Simulation summary

[r2SCAN+rVV10] fluorosilicate glass (SiOF) with 7% F (modelled as Si36F8O68), reaction Si-F + NH3 → Si-NH2 + HF of one molecule with one Si-F bond, at one 1.58 Å bond picked as typical, with the attacked Si bonded to F at 1.58, O at 1.60, O at 1.61 and O at 1.61 Å, and the leaving F to 1 Si (remark: not checked against measurements; the glass is a bond-switching model): energy of the molecule beside the bond before it reacts (relative to the free gas and the empty glass) = -0.41 eV
[TASK] oxygen vacancy with 2 incorporated hydrogen atoms near the interface of amorphous Al2O3 on amorphous InGaZnO4, in the amorphous InGaZnO4, 1.6 Å away from interface 2 (remark: one site in one model; the glass itself may hold the carrier; the passivant doesn't stay bonded at the defect; a nearby site is lower; a lower state of another sort isn't counted; includes a wider rearrangement of the stack; an unsure charge correction; the same calculation in HSE06 missed its lab check): transition level above valence band of amorphous InGaZnO4 (+4/+2) = 1.62 eV
[rev-vdW-DF2] CH3NHC adsorbed on Ir(111): net Bader charge on the adsorbate = -0.08 e, work function change on adsorption (one adsorbate per 1.03 nm²) = -1.04 eV, highest harmonic wavenumber of the adsorbate = 3455 cm-1
[RPBE on rescaled rev-vdW-DF2 geometries] outward diffusion of N at the Ni/Si-terminated NiSi(111) surface, axes b < a < c, the most weakly bound atom of an adsorbed layer of 10.4 N atoms/nm² (8 per cell), with the others left on the surface, from its most stable site 2.15 to 4.3 Å deep to that up to 2.15 Å deep (remark: not checked against measurements; a whole plane shifted sideways, so it may depend on the slab's size): overall barrier (without zero-point energy) = 0.76 eV